DFT results

| Formula | Symmetry | Case | Method | Remark | Result |
|---|---|---|---|---|---|
| reaction HfCl3I(g) + e⁻ → HfCl2I⁺(g) + Cl(g) + 2e⁻ | - | - | PBE0-D3(BJ)//ωB97X-D3(BJ) | not checked against measurements | thermochemical threshold Eth(0 K) 12.75 eV |
| single gas-phase pair of neutral Be and Pt atoms | - | lowest state identified, atoms colliding head-on, vs. initial relative kinetic energy | scalar-relativistic Hartree-Fock | not checked against measurements | minimum approach distance at an energy of 300 eV 0.589 Å; minimum approach distance at an energy of 1000 eV 0.394 Å; minimum approach distance at an energy of 3000 eV 0.2522 Å |
| one extra H2O molecule (intact or dissociated into two OH groups) in amorphous In-Ga-Zn-O (In:Ga:Zn = 5:1:3) | - | charge 0, as two hydroxyls, with O bonded to Zn at 2.06 Å, In at 2.23 Å, In at 2.24 Å, and O bonded to Zn at 2.08 Å, In at 2.15 Å, In at 2.51 Å | DFT (r2SCAN) | a learned potential made the glass | highest harmonic wavenumber of the defect with the host atoms frozen 3740 cm-1; avg. Bader charge per atom of that O -1.27 e |
| gas-phase ion-pair formation e⁻ + AlCl2(NHtBu) → AlCl(NHtBu)⁺ (rearranged) + Cl⁻ + e⁻ | - | - | PBE0-D3(BJ)//ωB97X-D3(BJ) | not checked against measurements | thermochemical threshold Eth(0 K) 7.99 eV |
| Ga in place of one Si atom 4.2 Å below the Ru/Si-terminated CsCl-type RuSi(110) surface | - | - | r²SCAN+rVV10 on rescaled rev-vdW-DF2 geometries | the same calculation in rev-vdW-DF2 missed its lab check on pure metals | ΔE for host + GaH3(g) → host with Ga in place of one Si + 3/2 H2(g) + Si(s) -1.17 eV |
| 4H-SiC | P63mc | interstitial nitrogen (N(i)), 4H polytype, +1 charge state, C site with 4 Si neighbors at 1.88–1.90 Å | DFT (r2SCAN) | such values missed their lab check | initial-state C 1s core-level binding-energy shift relative to the perfect crystal, averaged over 2 atoms 3.7 Å from the defect center 0.49 eV |
| bare (001) surface of anatase TiO2 | - | surface O atom (bonded to 2 Ti; level with the surface's top heavy atom; one of 9 alike) | r²SCAN on r²SCAN+rVV10 geometries | the real surface's full reconstruction is left out | Bader effective charge of oxygen in the ground state -1.09 e; QTAIM charge of O in the presence of the core hole, including the hole's charge -0.69 e |
| the gas-phase reaction Mg(OMe)2 → Mg(OMe) + OMe | - | - | ωB97M-V//PBE0-D3(BJ) | not checked against measurements | bond-breaking enthalpy at 298 K 390.9 kJ mol⁻¹; ΔG (298 K, 1 bar) 346 kJ mol⁻¹; ΔG (500 K, 1 bar) 313 kJ mol⁻¹; ΔG (700 K, 1 bar) 280 kJ mol⁻¹ |
| gaseous CH3CH2SSiH2OSiH2OSiH2OSiH2OH | - | - | ωB97X-D3(BJ) | - | electric dipole magnitude 2.02 D |
| clean Si(001)-2×1 | - | band of the antisymmetric Si-Cl stretch of Cl bonded to Si (2 modes per cell) at the reacting site after the step SiHCl3(g) → SiCl3* + H* (at the two atoms of one dimer (bare Si and bare Si)), 2.4 nm² cell | DFT (PBEsol) | not checked against measurements; the product may have lower forms; rough, from few k-points | integrated IR absorption intensity per cell, summed over both in-plane polarisations 280 km/mol |
| gaseous ZnCl(NEtMe)⁺ | - | doublet, cation of: chloro(ethylmethylamido)zinc | ωB97X-D3(BJ) | - | Zn–Cl separation 2.051 Å; Zn–N separation 1.919 Å; Cl–Zn–N angle 179 degrees |
| H out-diffusion at the Rh(110) surface | - | areal density 1.6 H atoms/nm², from the strongest binding site no more than 2.15 Å below the surface to the strongest one on it | BEEF-vdW on rescaled rev-vdW-DF2 geometries | - | overall classical barrier height (ZPE excluded) 0.04 eV |
| Ti(HBr)(NH2)Br3 adsorbate on the N/Ti-terminated TiN(100) facet | - | - | optB88-vdW//rev-vdW-DF2 | the same calculation in rev-vdW-DF2 missed its lab check; a bond is so stretched that an adsorbate may be little more than its pieces; some starts fell apart, so it may be short-lived | E_form using solid Ti and HBr, NH3 and H2 gases as references -8.70 eV |
| H12Si108 model of a-Si:H with 10% H | - | reaction Si-H + H2 → Si-H + H2 of one molecule with one Si-H bond, at a 1.5 Å bond chosen as representative, where the Si under attack has one H neighbor at 1.50 Å and three Si at 2.38, 2.39 and 2.41 Å, and the leaving H is bound to 1 Si | rev-vdW-DF2 on r²SCAN+rVV10 geometries | not checked against measurements; a learned potential made the glass; some cells of the glass have a lower form | reactant complex energy with respect to the isolated molecule and the empty glass 0.16 eV |
| zinc blende BN | - | hydrogen–carbon defect pair (H(i)–C(B)), charge +1, C3v symmetry, local vibrational mode: the only one, mainly a stretch of N-H | HSE06 at r²SCAN's lattice | rough, as the stretch pulls hard on its neighbours | harmonic mode frequency ω (96-site supercell, Brillouin zone sampled at one point) 2827 cm-1 |
| the gas-phase dissociative electron attachment e⁻ + TaHCl → TaH⁻ + Cl | - | - | r²SCAN-D4//ωB97X-D3(BJ) | not checked against measurements; a ground state's spin is unsure | thermochemical threshold Eth(0 K) 4.22 eV |
| C14 WBe2 | - | cell and coordinates from the r²SCAN meta-GGA | hybrid DFT (HSE06) | - | areal ballistic conductance for transport normal to the (0001) plane 0.449 ×10¹⁵ S/m²; areal ballistic conductance for transport normal to the (10-10) plane 0.331 ×10¹⁵ S/m²; areal ballistic conductance for transport normal to the (11-20) plane 0.336 ×10¹⁵ S/m²; areal ballistic conductance for transport normal to the (10-11) plane 0.360 ×10¹⁵ S/m² |
| InGaZnO4 | P2/m | N on O's site next to Sn on Ga's site, Ga and Zn ordered in rows, charge +1, spin 1/2, on the O site with 2 Ga and 2 Zn at a mean 2.03 Å, about C1 symmetry, nucleus: O with 1 Zn at 1.99 Å and 3 In at 2.16 to 2.17 Å, 2.89 Å from the atom with the most spin | DD-PBE0 on HSE06 geometries | - | ¹⁷O A_iso -9.57 MHz; anisotropic ¹⁷O hyperfine coupling constant b (A∥ = a + 2b) -5.37 MHz; electric quadrupole interaction constant eQV_zz/h of O-17 0.46 MHz; spin-up minus spin-down electron count in the atom's Voronoi cell 0.029 electrons |
| formation of Cu(CH3N(CH3)CHCH(CH3)O)(dmap) and H2 from Cu(dmap)2 and atomic hydrogen by gas-phase abstraction | - | dmap: 1-dimethylamino-2-propoxide | PW6B95-D3(BJ)//ωB97X-D3(BJ) | the same calculation in ωB97M-V missed its lab check on transition metals' reaction enthalpies | enthalpy change of the reaction at 298 K -89.0 kJ mol⁻¹ |
| single Y atom on freestanding pristine monolayer 1H-MoSe2 | - | - | RPBE on r²SCAN+rVV10 geometries | not checked against measurements; assumes that the spin changes freely | energy barrier for passing through the monolayer from the landing site 2.12 eV |
| polar orthorhombic (Pca21) HfO2 with Mg on 3.12% of the cation sites and compensating vacancies on 1.56% of the O sites | - | coherently strained (111) film, +3% biaxial, disorder represented by one Hf31MgO63 quasirandom cell, single ferroelectric domain, 1-axis long, 3-axis parallel to the fluorite-referenced polarization | r²SCAN+rVV10 | not checked against measurements; functionals disagree widely | d33,eff of a clamped film along the film normal 3.47 pm/V |
| gaseous ZrCl3(OMe)⁺ | - | doublet, cation of: trichloro(methoxo)zirconium | ωB97X-D3(BJ) | - | Hirshfeld charge q(Zr) 0.80 e; per-atom Cl Hirshfeld charge -0.07 e; Hirshfeld (stockholder) charge of coordinated methoxide 0.41 e; net Hirshfeld spin population at the Zr site 0.01; Hirshfeld atomic spin population of each Cl 0.02; sum of Hirshfeld atomic spin populations over the methoxo ligand 0.96 |
| HI/Mo(110) adsorption system | - | - | detailed balance with unit sticking on optB88-vdW//rev-vdW-DF2 | the same calculation in rev-vdW-DF2 missed its lab check on binding energies; some starts fell apart, so it may be short-lived | common logarithm of the desorption rate coefficient k_des in s⁻¹ at 200 °C 6.1; common logarithm of the desorption rate coefficient k_des in s⁻¹ at 300 °C 7.6; common logarithm of the desorption rate coefficient k_des in s⁻¹ at 400 °C 8.7 |
| BaI + I channel of gas-phase BaI2 dissociation | - | - | B2GP-PLYP-D3(BJ)//ωB97X-D3(BJ) | not checked against measurements | bond dissociation energy D_0 3.65 eV |
| MgO (magnesium oxide) | - | magnesium-site iron (Fe(Mg)), +1 charge state with 5 unpaired e⁻ | DFT (r2SCAN) | - | diagonal element of the isotropic on-site force-constant matrix of Fe 15.7 eV/Å² |
| amorphous In-Ga-Zn-O (In:Ga:Zn = 2:1:2) | - | In atom (neighbours O at 2.07, 2.11, 2.21, 2.27, 2.35 and 2.58 Å; nearest metal Zn at 3.04 Å; 5.05 Å from the defect) at an O vacancy holding one H (charge 0; as H on metal; the missing O was bonded to 1 In, 1 Ga and 1 Zn; nearest metals Ga at 1.8 Å, Zn at 1.9 Å, In at 2.7 Å, Zn at 3.0 Å and Zn at 3.3 Å) | LAK on r²SCAN geometries | not checked against measurements; a learned potential made the glass; it may ionize in a larger cell; the isotropic part lacks core polarization; this form is never the stable one in HSE06 | A_iso(¹¹⁵In) 78.0 MHz; A_min(¹¹⁵In) (hyperfine principal value of smallest magnitude) 75.0 MHz; middle eigenvalue of the In-115 hyperfine matrix (ordered by magnitude) 75.0 MHz; principal value of A(¹¹⁵In) with the largest magnitude 83.0 MHz |
| trisilylamine adsorbed on a free monolayer of MoS2, with one top S in 16 missing | - | coverage 0.72 per nm², intact | RPBE-D3//r²SCAN+rVV10 | not checked against measurements | adsorption energy, negative when adsorption is favourable -0.59 eV |
| gaseous IrF5⁺ | - | cation of: iridium pentafluoride | ωB97M-V//ωB97X-D3(BJ) | - | multiplicity of the electronic ground state 4 |
| Cu3Au-type ZrIr3 | - | cell and coordinates from the r²SCAN meta-GGA | r²SCAN + Boltzmann transport with a constant mean free path | this method missed its lab check | single-band carrier concentration at 295 K from the absolute value of the mean RH 3.77 ×10²² cm⁻³; Hall mobility at 295 K normalized to a 1 nm mean free path 1.97 cm2/V·s |
| gas-phase dissociation ZnH(NHtBu)⁻ → ZnH⁻ + NHtBu | - | - | ωB97M-V//ωB97X-D3(BJ) | not checked against measurements; the ion is at best metastable | dissociation energy at 0 K 2.21 eV |
| gas-phase dissociative ionization e⁻ + IrCp(CO)(NH3) → IrCp(CO) + NH3⁺ + 2 e⁻ | - | - | PBE0-D3(BJ)//ωB97X-D3(BJ) | not checked against measurements; a ground state's spin is unsure | thermochemical threshold Eth(0 K) 11.55 eV |
| surface reaction TaCl5_ads + H_ads → TaCl4_ads + HCl_ads on Al-terminated Al3Ta(110) | - | - | harmonic transition-state theory on RPBE//rev-vdW-DF2 | the program warned about an electronic state; only an estimate, as no saddle converged | log10 of the backward rate constant in site⁻¹ s⁻¹ at 300 °C and unit coverages 2.2 |